{"formula": "Lu4S4TeSe", "sg": "No. 12", "xc": "HSE06", "theoretical Eg (direct) [eV]": 2.877}
{"formula": "NaBiZr2O6", "sg": "No. 44", "xc": "HSE06", "theoretical Eg (direct) [eV]": 4.608}
{"formula": "In3AlAs3Sb", "sg": "No. 25", "xc": "r2SCAN0", "theoretical Eg (direct) [eV]": 1.673}
{"formula": "Sr2SSe", "sg": "No. 123", "case": "-1.5% (110) biaxial strain", "xc": "optB86b-vdW", "theoretical Eg (direct) [eV]": 2.184}
{"formula": "In3Al3Sb2As4", "sg": "No. 156", "case": "-3% (11-20) biaxial strain, out-of-plane dimension fixed", "xc": "GLLB-SC", "theoretical Eg (direct) [eV]": 0.868}
{"formula": "OsRuSb4", "sg": "P2/m", "xc": "GW (G0W0 from HSE06)", "theoretical Eg (direct) [eV]": 1.232}
{"formula": "CsK2Ag3Sb2", "sg": "No. 166", "xc": "r²SCAN", "theoretical Eg (direct) [eV]": 1.410}
{"formula": "SrGa2O4", "sg": "P21", "case": "on the lattice of SrAl2O4", "xc": "r²SCAN", "theoretical Eg (direct) [eV]": 3.851}
{"formula": "Cd4ZnSTe4", "sg": "R3m", "xc": "HISS", "theoretical Eg (direct) [eV]": 1.518}
{"formula": "LiZnP", "sg": "No. 186", "xc": "HSE06", "theoretical Eg (direct) [eV]": 2.053}
{"formula": "In4AlPAs4", "sg": "No. 44", "case": "at 3 GPa", "xc": "evGW@r2SCAN", "theoretical Eg (direct) [eV]": 1.289}
{"formula": "Rb2InBiIBr5", "sg": "No. 1", "xc": "DD-r2SCANH+SOC", "theoretical Eg (direct) [eV]": 1.036}
{"formula": "In2GaAlSb4", "sg": "No. 121", "xc": "B1WC", "theoretical Eg (direct) [eV]": 0.730}
{"formula": "MgHgO2", "sg": "R-3m", "case": "+2% uniaxial strain along [1-100]", "xc": "r²SCAN", "theoretical Eg (direct) [eV]": 2.708}
{"formula": "ZrGeO4", "sg": "No. 12", "xc": "PBEsol", "theoretical Eg (direct) [eV]": 3.759}
{"formula": "Sr2SiO4", "sg": "No. 139", "xc": "PBEsol", "theoretical Eg (direct) [eV]": 4.571}
{"formula": "InAlS3", "sg": "No. 161", "case": "under uniaxial strain of -4.5% in the [0001] direction", "xc": "DSH", "theoretical Eg (direct) [eV]": 3.033}
{"formula": "LiBS2", "sg": "I-42d", "xc": "HSE06", "theoretical Eg (direct) [eV]": 3.397, "orientationally averaged effective hole mass (harmonic average) [m_e]": 0.474}
{"formula": "RbBrF", "sg": "No. 139", "xc": "HSE06", "theoretical Eg (direct) [eV]": 3.768}
{"formula": "KAlSi", "sg": "P-6m2", "xc": "PBEsol+D3(BJ)", "theoretical Eg (direct) [eV]": 0.737}
{"formula": "Ga4Al3P3Sb4", "sg": "R3m", "case": "+4.5% shear strain between [0001] and [1-100]", "xc": "HSE06", "theoretical Eg (direct) [eV]": 0.185, "ΔE vs. the undeformed cell [meV per atom]": 5.928, "shearing stress [GPa]": 1.684}
{"formula": "SiSn", "sg": "No. 58", "xc": "HSE06", "theoretical Eg (direct) [eV]": 0.724}
{"formula": "LiInGe2O6", "sg": "No. 146", "xc": "HSE06", "theoretical Eg (direct) [eV]": 3.755}
{"formula": "MgHgSn2As3P", "sg": "No. 1", "case": "+0.75% (001) biaxial strain", "xc": "LAK", "theoretical Eg (direct) [eV]": 0.561}